DFT results

| Crystal | Method | Remark | W-Cl distance in the transition state (breaking bond) [Å] | Cl-Si distance in the transition state (forming bond) [Å] | Magnitude of the transition state's imaginary frequency (rigid slab) [cm-1] | Net Bader charge on the adsorbate in the transition state [e] | Zero-point correction to the forward barrier [eV] |
|---|---|---|---|---|---|---|---|
| the reaction WOCl4* + Si* → WOCl3* + SiCl* on W(110) | rev-vdW-DF2 | the barrier may be far too high, as the path may not begin at the reactant's lowest pose | 3.14 | 2.25 | 70 | -1.63 | -0.01 |